Simulation summary

the reaction Mo(C6H6)(NH2)* → Mo(C6H6)* + NH2* on Mo/N-terminated β-Mo2N(001) / r2SCAN+rVV10//rev-vdW-DF2 (remark: the same calculation in rev-vdW-DF2 missed its lab check) / reaction barrier measured from the adsorbed reactant 0.68 eV
Ga-Zn-O in the amorphous phase (Ga:Zn at. ratio 5:1), O atom (bonded to 2 Ga; 3.14 Å from the defect) at an O vacancy holding one H (charge -1; as H on metal; the missing O was bonded to 3 Ga; nearest metals Ga at 1.5 Å, Ga at 1.7 Å, Ga at 1.9 Å, Ga at 3.3 Å and Ga at 3.5 Å) / HSE06 on r2SCAN geometries (remark: such values missed their lab check; a learned potential made the glass; metals trap two of the electrons, and in HSE06 such forms are almost never as stable as charge +1; the sign means little, as η is near 1) / oxygen-17 quadrupolar coupling C_Q -5.29 MHz
(0001) surface of wurtzite CoO bearing 5.7 bridging OH groups per square nanometre, representing cobalt native oxide, reaction Ru(EtCp)2 → C14H17Ru* + H* (by C-H scission; Ru(EtCp)2 = bis(ethylcyclopentadienyl)ruthenium) at a full inhibitor layer of acetic acid (bound by AcOH + OH* → C2H3O2* + H2O; 5.7 per nm²), 1.40 nm² surface unit cell, gas-phase pressure of 10 Pa / transition-state theory on optB88-vdW//r2SCAN+rVV10 (remark: not checked against measurements; a higher saddle may lie on the way; the product can fall back, so it assumes a further step that takes 1 s; this method nearly closes the oxide's gap; with estimated vibrations) / log10(r_net / s⁻¹) per site at 150 °C, competing reactions neglected -33.6 / log10(r_net / s⁻¹) per site at 250 °C, competing reactions neglected -29.9 / log10(r_net / s⁻¹) per site at 350 °C, competing reactions neglected -27.4
amorphous indium gallium zinc oxide with an atomic ratio of In:Ga:Zn = 1:4:1, In atom (bonded to 5 O; to 6 O without the defect; 2.82 Å from the defect) at an O vacancy (charge +2; the missing O was bonded to 1 In and 2 Ga; nearest metals Ga at 1.7 Å, Ga at 2.1 Å, In at 2.8 Å, Zn at 3.0 Å and Ga at 3.4 Å) / r2SCAN (remark: not checked against measurements; a learned potential made the glass; without the cell's charged background, about 0.2 eV higher per unit of positive charge; with the core hole its sign may differ) / In 1s XPS binding energy shift (initial-state approximation) referenced to the mean of all In sites in the defect-free film -0.14 eV / defect-induced initial-state shift in the In 1s binding energy of the same atom -0.26 eV